First-principles data

r2SCAN+rVV10 gives a neutral S atom on Sb's site in clean InSb (110) facet (A = 1.80 nm² per surface cell) an average S–host bond length in the topmost atomic layer of 2.60 angstrom, an average bond distance ⟨r⟩ to the surrounding host atoms for S in the second atomic plane of 2.69 angstrom, a mean S–host bond distance with S in the 3rd atomic layer of 2.70 angstrom, a mean S-host bond length, fourth atomic layer of 2.69 angstrom and a mean bond length ⟨d(S–host)⟩ for S at a site in the 6th atomic layer of 2.69 angstrom. r2SCAN+rVV10 predicts that a neutral S atom on Ge's site in Cl-terminated Ge(001)-(2×1) (A = 1.28 nm² per surface cell) (remark: includes a rearrangement of the surface) has an average S–host bond length in the topmost atomic layer of 2.39 angstrom, a mean host–S bond length for substitutional S in the third atomic layer between the dimer rows of 2.39 angstrom and an average S bond length to host neighbours, layer 3 (under a dimer row) of 2.39 angstrom.